{"formula": "amorphous indium-zinc oxide (2:1 In:Zn)", "case": "O atom (bonded to 2 In and 2 Zn at 1.91 to 2.24 Å), quenched, defect-free, sample ID 7", "xc": "r²SCAN", "remark": "such values missed their lab check; a learned potential made the glass", "quadrupole coupling C_Q of ¹⁷O [MHz]": 2.39, "field-gradient asymmetry η": 0.53}
{"formula": "amorphous InGaZnO4", "case": "O atom (bonded to 3 In and 1 Ga; to 2 In and 1 Ga without the defect; 3.14 Å from the defect) at an O vacancy holding two H (charge 0; as one H on metal and a hydroxyl; the missing O was bonded to 3 In; nearest metals In at 2.0 Å, In at 2.2 Å, In at 2.3 Å, Zn at 3.0 Å and In at 3.2 Å)", "xc": "r²SCAN", "remark": "such values missed their lab check; a learned potential made the glass; includes a lasting rearrangement of the glass; the sign means little, as η is near 1", "quadrupole coupling C_Q of ¹⁷O [MHz]": 1.97, "field-gradient asymmetry η": 0.91}
{"formula": "amorphous indium-zinc oxide (1:5 In:Zn)", "case": "O atom (bonded to 1 In and 3 Zn; 3.60 Å from the defect) at interstitial H (charge -1; as H on metal; nearest metals Zn at 1.7 Å, Zn at 1.7 Å, Zn at 2.6 Å, In at 2.6 Å and In at 3.3 Å)", "xc": "r²SCAN", "remark": "such values missed their lab check; a learned potential made the glass; usually not the lowest form at this charge", "quadrupole coupling C_Q of ¹⁷O [MHz]": 2.65, "field-gradient asymmetry η": 0.68}
{"formula": "a-In–Ga–Zn–O with cation ratio In:Ga:Zn = 1:1:2", "case": "O atom (bonded to 4 In; 2.95 Å from the defect) at an O vacancy with one H 4.3 Å away (charge -1; as H on metal; the missing O was bonded to 2 In and 2 Zn; the metals nearest to the vacant site are In at 1.7 Å, Zn at 1.9 Å, Zn at 2.0 Å, Zn at 2.6 Å and Zn at 3.3 Å)", "xc": "r²SCAN", "remark": "such values missed their lab check; a learned potential made the glass; it may ionize in a larger cell; metals trap two of the electrons, and in HSE06 such forms are almost never as stable as charge +1; includes a lasting rearrangement of the glass; the sign means little, as η is near 1", "quadrupole coupling C_Q of ¹⁷O [MHz]": -1.58, "field-gradient asymmetry η": 0.93}
{"formula": "amorphous In-Ga-Zn oxide (In:Ga:Zn = 1:3:6)", "case": "O atom (bonded to 1 In and 3 Zn at 1.94 to 2.29 Å), defect-free, quenched sample 7", "xc": "r²SCAN", "remark": "such values missed their lab check; a learned potential made the glass", "quadrupole coupling C_Q of ¹⁷O [MHz]": 2.89, "field-gradient asymmetry η": 0.44}
{"formula": "amorphous indium-gallium oxide (2:1 In:Ga)", "case": "O atom (bonded to 2 In and 1 Ga; 3.37 Å from the defect) at an O vacancy holding one H (charge +1; as H on metal; the missing O was bonded to 4 In; nearest metals In at 2.2 Å, In at 2.2 Å, In at 2.5 Å, In at 2.6 Å and Ga at 3.6 Å)", "xc": "LAK on r²SCAN geometries", "remark": "such values missed their lab check; a learned potential made the glass", "quadrupole coupling C_Q of ¹⁷O [MHz]": 4.77}
{"formula": "a-In–Ga–Zn–O with cation ratio In:Ga:Zn = 3:2:1", "case": "O atom (bonded to 3 In; to 4 In without the defect; 3.00 Å from the defect) at an O vacancy with one H 2.3 Å away (charge -1; as H on metal; the missing O was bonded to 2 In and 2 Ga; the metals nearest to the vacant site are In at 1.8 Å, Ga at 2.2 Å, In at 2.4 Å, Ga at 2.4 Å and In at 2.8 Å)", "xc": "r²SCAN", "remark": "such values missed their lab check; a learned potential made the glass; metals trap two of the electrons, and in HSE06 such forms are almost never as stable as charge +1", "quadrupole coupling C_Q of ¹⁷O [MHz]": 3.33, "field-gradient asymmetry η": 0.38}
{"formula": "a-In–Ga–Zn–O with cation ratio In:Ga:Zn = 3:1:1", "case": "O atom (bonded to 2 In and 3 Zn; to 2 In and 2 Zn without the defect; 3.58 Å from the defect) at interstitial H (charge -1; as H on metal; nearest metals Zn at 1.7 Å, In at 1.8 Å, Zn at 2.8 Å, Ga at 3.1 Å and In at 3.2 Å)", "xc": "HSE06 on r²SCAN geometries", "remark": "such values missed their lab check; a learned potential made the glass; usually not the lowest form at this charge", "quadrupole coupling C_Q of ¹⁷O [MHz]": 2.85}
{"formula": "a-In–Ga–Zn–O with cation ratio In:Ga:Zn = 5:1:3", "case": "O atom (bonded to 2 In and 2 Zn; 2.91 Å from the defect) at an O vacancy holding two H (charge +2; as one H on metal and a hydroxyl; the missing O was bonded to 2 In, 1 Ga and 1 Zn; nearest metals In at 2.2 Å, Zn at 2.2 Å, In at 2.3 Å, Ga at 2.3 Å and In at 3.4 Å)", "xc": "r²SCAN", "remark": "such values missed their lab check; a learned potential made the glass", "quadrupole coupling C_Q of ¹⁷O [MHz]": -2.26, "field-gradient asymmetry η": 0.52}
{"formula": "amorphous Ga-Zn oxide (Ga:Zn = 5:1)", "case": "O atom (neighbours Ga at 1.84 Å (which has 4 O), Ga at 1.98 Å (4 O), Ga at 2.12 Å (5 O), Ga at 2.25 Å (5 O); 2.4 Å from the defect) at an O vacancy holding two H (charge 0; as two H on metals; the missing O was bonded to 3 Ga; nearest metals Ga at 1.7 Å, Ga at 1.9 Å, Ga at 2.1 Å, Zn at 2.9 Å and Ga at 3.0 Å)", "xc": "LAK on r²SCAN geometries", "remark": "such values missed their lab check; a learned potential made the glass", "quadrupole coupling C_Q of ¹⁷O [MHz]": -3.83, "field-gradient asymmetry η": 0.48}
{"formula": "amorphous Ga2O3", "case": "O atom (bonded to 3 Ga at 1.85 to 1.92 Å), defect-free, quenched sample 8", "xc": "HSE06 on r²SCAN geometries", "remark": "such values missed their lab check; a learned potential made the glass", "quadrupole coupling C_Q of ¹⁷O [MHz]": 4.78}
{"formula": "amorphous Ga-Zn oxide (Ga:Zn = 2:1)", "case": "O atom (bonded to 2 Ga and 1 Zn; 3.79 Å from the defect) at an O vacancy with one H 2.2 Å away (charge -1; as H on metal; the missing O was bonded to 2 Ga and 1 Zn; the metals nearest to the vacant site are Ga at 1.2 Å, Zn at 1.9 Å, Ga at 2.4 Å, Ga at 2.7 Å and Zn at 3.1 Å)", "xc": "HSE06 on r²SCAN geometries", "remark": "such values missed their lab check; a learned potential made the glass; metals trap two of the electrons", "quadrupole coupling C_Q of ¹⁷O [MHz]": 3.88}
{"formula": "amorphous In-Ga-Zn oxide (In:Ga:Zn = 1:4:1)", "case": "O atom (bonded to 1 In, 2 Ga and 1 Zn; 2.73 Å from the defect) at an O vacancy (charge 0; the missing O was bonded to 1 In, 1 Ga and 1 Zn; nearest metals In at 2.3 Å, Zn at 2.3 Å, Ga at 2.6 Å, Ga at 2.6 Å and Zn at 3.2 Å)", "xc": "LAK on r²SCAN geometries", "remark": "such values missed their lab check; a learned potential made the glass; it may ionize in a larger cell; includes a lasting rearrangement of the glass", "quadrupole coupling C_Q of ¹⁷O [MHz]": -1.78}
{"formula": "a-In–Ga–Zn–O with cation ratio In:Ga:Zn = 2:3:1", "case": "O atom (bonded to 3 In and 1 Zn; 3.58 Å from the defect) at an O vacancy holding one H (charge -1; as H on metal; the missing O was bonded to 1 In, 1 Ga and 1 Zn; nearest metals In at 1.8 Å, Zn at 2.1 Å, Ga at 2.3 Å, In at 3.2 Å and In at 3.3 Å)", "xc": "LAK on r²SCAN geometries", "remark": "such values missed their lab check; a learned potential made the glass; it may ionize in a larger cell; metals trap two of the electrons, and in HSE06 such forms are almost never as stable as charge +1; includes a lasting rearrangement of the glass", "quadrupole coupling C_Q of ¹⁷O [MHz]": -1.94}
{"formula": "amorphous In-Zn oxide (In:Zn = 1:3)", "case": "O atom (bonded to 1 In and 3 Zn at 2.00 to 2.15 Å), defect-free, quenched sample 7", "xc": "HSE06 on r²SCAN geometries", "remark": "such values missed their lab check; a learned potential made the glass", "quadrupole coupling C_Q of ¹⁷O [MHz]": 3.58}
{"formula": "amorphous indium-gallium oxide (1:1 In:Ga)", "case": "O atom (neighbours Ga at 1.89 Å (which has 4 O), Ga at 1.93 Å (4 O), Ga at 1.94 Å (4 O); 2.34 Å from the defect) at an O vacancy (charge 0; the missing O was bonded to 2 In and 2 Ga; nearest metals In at 2.0 Å, Ga at 2.0 Å, Ga at 2.4 Å, In at 2.9 Å and In at 3.4 Å)", "xc": "LAK on r²SCAN geometries", "remark": "such values missed their lab check; a learned potential made the glass", "quadrupole coupling C_Q of ¹⁷O [MHz]": 6.22, "field-gradient asymmetry η": 0.31}
{"formula": "amorphous In-Ga oxide (In:Ga = 1:5)", "case": "O atom (bonded to 1 In and 2 Ga; 3.78 Å from the defect) at interstitial H (charge -1; as H on metal; nearest metals Ga at 1.5 Å, Ga at 2.6 Å, Ga at 2.7 Å, In at 2.8 Å and Ga at 3.1 Å)", "xc": "r²SCAN", "remark": "such values missed their lab check; a learned potential made the glass; usually not the lowest form at this charge; includes a lasting rearrangement of the glass", "quadrupole coupling C_Q of ¹⁷O [MHz]": 4.87, "field-gradient asymmetry η": 0.75}
{"formula": "amorphous indium-gallium oxide (1:2 In:Ga)", "case": "O atom (bonded to 2 In and 1 Ga at 1.89 to 2.02 Å), quenched, defect-free, sample ID 5", "xc": "r²SCAN", "remark": "such values missed their lab check; a learned potential made the glass", "quadrupole coupling C_Q of ¹⁷O [MHz]": 6.04, "field-gradient asymmetry η": 0.15}
{"formula": "a-In–Ga–Zn–O with cation ratio In:Ga:Zn = 2:1:3", "case": "O atom (bonded to 1 Ga and 3 Zn; 2.76 Å from the defect) at an O vacancy holding one H (charge -1; as H on metal; the missing O was bonded to 2 In and 1 Ga; nearest metals Ga at 2.0 Å, In at 2.4 Å, In at 2.4 Å, Zn at 3.1 Å and Ga at 3.1 Å)", "xc": "r²SCAN", "remark": "such values missed their lab check; a learned potential made the glass; it may ionize in a larger cell; metals trap two of the electrons, and in HSE06 such forms are almost never as stable as charge +1; includes a lasting rearrangement of the glass", "quadrupole coupling C_Q of ¹⁷O [MHz]": -2.92, "field-gradient asymmetry η": 0.85}
{"formula": "a-In–Ga–Zn–O with cation ratio In:Ga:Zn = 4:1:1", "case": "O atom (bonded to 4 In; 2.75 Å from the defect) at an O vacancy holding two H (charge +2; as one H on metal and a hydroxyl; the missing O was bonded to 3 In and 1 Zn; nearest metals In at 2.1 Å, In at 2.3 Å, Zn at 2.3 Å, In at 2.6 Å and Ga at 3.3 Å)", "xc": "r²SCAN", "remark": "such values missed their lab check; a learned potential made the glass", "quadrupole coupling C_Q of ¹⁷O [MHz]": 2.43, "field-gradient asymmetry η": 0.71}
{"formula": "In2O3 (amorphous)", "case": "O atom (bonded to 3 In; 3.70 Å from the defect) at interstitial H (charge -1; as H on metal; nearest metals In at 1.9 Å, In at 2.7 Å, In at 2.9 Å, In at 3.1 Å and In at 3.2 Å)", "xc": "r²SCAN", "remark": "such values missed their lab check; a learned potential made the glass; usually not the lowest form at this charge; the sign means little, as η is near 1", "quadrupole coupling C_Q of ¹⁷O [MHz]": 1.90, "field-gradient asymmetry η": 0.94}
{"formula": "amorphous gallium-zinc oxide (1:2 Ga:Zn)", "case": "O atom (bonded to 1 Ga and 2 Zn; to 1 Ga and 3 Zn without the defect; 2.76 Å from the defect) at an O vacancy with one H 2.8 Å away (charge -1; as H on metal; the missing O was bonded to 3 Ga; the metals nearest to the vacant site are Ga at 1.5 Å, Ga at 1.6 Å, Ga at 2.5 Å, Zn at 3.3 Å and Zn at 3.7 Å)", "xc": "r²SCAN", "remark": "such values missed their lab check; a learned potential made the glass; metals trap two of the electrons, and in HSE06 such forms are almost never as stable as charge +1", "quadrupole coupling C_Q of ¹⁷O [MHz]": 5.39, "field-gradient asymmetry η": 0.57}
{"formula": "amorphous indium-zinc oxide (1:1 In:Zn)", "case": "O atom (bonded to 1 In and 3 Zn; 3.43 Å from the defect) at an O vacancy (charge 0; the missing O was bonded to 1 In and 2 Zn; nearest metals In at 1.2 Å, Zn at 1.8 Å, Zn at 1.8 Å, In at 3.4 Å and Zn at 3.5 Å)", "xc": "r²SCAN", "remark": "such values missed their lab check; a learned potential made the glass", "quadrupole coupling C_Q of ¹⁷O [MHz]": -2.09, "field-gradient asymmetry η": 0.68}
{"formula": "amorphous indium-gallium oxide (3:1 In:Ga)", "case": "O atom (bonded to 2 In and 1 Ga; 3.26 Å from the defect) at an O vacancy (charge +2; the missing O was bonded to 2 In and 1 Ga; nearest metals Ga at 2.1 Å, In at 2.5 Å, In at 2.7 Å, In at 3.1 Å and In at 3.2 Å)", "xc": "HSE06 on r²SCAN geometries", "remark": "such values missed their lab check; a learned potential made the glass", "quadrupole coupling C_Q of ¹⁷O [MHz]": 5.21}